According to LDA, monolayer Ga₂S₂Se in the α-In₂Se₃ structure with atomic sequence S–Ga–S–Ga–Se from bottom to top (AbBaC-stacked and polar, not strained to the reference, which is the polar form with its tetrahedral metal below) (remark: not checked against measurements) has an energy difference ΔE with respect to the polar phase of 11.18 meV per 5-atom cell.